Ti₅Rh₄Co (space group P4/mmm) | rMS-RPBEl (remark: doubtful: it includes the strain energy of another functional's geometry) | heat of formation: -0.72 eV per atom